Calculated properties

crystal  case  method  bonded W–F distance [Å]
gaseous tungsten hexafluoride (WF6)  W atom (bonded to 6 F), isolated, in vacuum  r2SCAN+rVV10  1.84